Computed values

HSE06 ΔSCF run on Al2O3 film on the Al0.25Ga0.75N(0001) substrate, Ga atom (bonded to 2 N at 1.84 to 1.85 Å and 1 O at 1.92 Å; 1.9 Å from the defect's centre; 1.5 Å into the Al0.25Ga0.75N from the interface at the Ga face (0001) of Al0.25Ga0.75N) at an N vacancy (charge +3; 1.5 Å into the Al0.25Ga0.75N from the interface at the Ga face (0001) of Al0.25Ga0.75N) in a stack (remark: atoms' shifts narrowly missed their lab check; one small model of the interface; the glass has partly ordered; includes a wider rearrangement of the stack; atoms move off their sites; not converged with the cell's size) finished: core-level Ga 2p binding-energy shift (relative to the same atom without the defect) = 1.97 eV
r2SCAN run on 3C-SiC [F-43m], Al incorporated on the C sublattice, q = +3, 2S = 2, relaxed to a structure like Al_i + adjacent vacancy finished: distance from Al to C (the 3 nearest C among the neighbors of Al and of its starting site) = 2.06 Å, stretching force constant between Al and C (the 3 nearest C among the neighbors of Al and of its starting site) = 4.8 eV/Å², distance from Al to Si (the 3 nearest Si among the neighbors of Al and of its starting site) = 2.28 Å, stretching force constant between Al and Si (the 3 nearest Si among the neighbors of Al and of its starting site) = 10.8 eV/Å², distance from Al to Si (the 4th nearest Si among the neighbors of Al and of its starting site) = 3.48 Å, stretching force constant between Al and Si (the 4th nearest Si among the neighbors of Al and of its starting site) = 0.4 eV/Å²
LAK on r²SCAN geometries run on amorphous In-Ga-Zn oxide (In:Ga:Zn = 1:3:6), Ga atom (bonded to 4 O at 1.84 to 1.90 Å), defect-free, quenched sample 3 (remark: such values missed their lab check; a learned potential made the glass) finished: quadrupole coupling C_Q of ⁷¹Ga = 7.3 MHz
r²SCAN+rVV10//rev-vdW-DF2 run on the reaction cyclo[C(CH2CH3)(SiI3)CHCHCHCH]* → (EtCp)* + SiI3* on Ni-terminated δ-Ni2Si(100) (axes b < a < c) (remark: not checked against measurements) finished: reaction energy (each species adsorbed separately) = -2.55 eV